DFT results

Within transition-state theory on HSE06-D3(BJ)//r2SCAN+rVV10, the reaction O-Mn(C5H5)* + H2S → O-Mn(SH)* + CpH (co-reactant's ligand exchange; following O-H* + MnCp2 → O-Mn(C5H5)* + CpH; the grafted Mn is bonded to one O and one OH of the surface) on hydroxylated (101) surface of α-cristobalite SiO$_{2}$, 4.9 OH nm⁻², all single silanols (slab model with a 1.63 nm² lateral cell) (remark: r2SCAN+rVV10 missed its lab check on barriers; the reference surface isn't in its lowest form; the reference surface relaxed to a lower form) is found to have a log10 of the gas-surface reaction rate in s⁻¹ per free site at a reactant gas pressure of 1 Torr and 100 °C of 4.1, a log10 of the gas-surface reaction rate in s⁻¹ per free site at a reactant gas pressure of 1 Torr and 200 °C of 3.7, a log10 of the gas-surface reaction rate in s⁻¹ per free site at a reactant gas pressure of 1 Torr and 300 °C of 3.4, a log10 of the gas-surface reaction rate in s⁻¹ per free site at a reactant gas pressure of 1 Torr and 400 °C of 3.3, a log10 k$_{ads}$→TS (k in s⁻¹) at 100 °C of 8.2 and a log10 k$_{ads}$→TS (k in s⁻¹) at 200 °C of 9.0.